r2SCAN meta-GGA run on NbNi9As2 (space group P4/mmm) finished: As quadrupolar coupling magnitude = 10.8 MHz, highest-frequency As NQR line = 5.39 MHz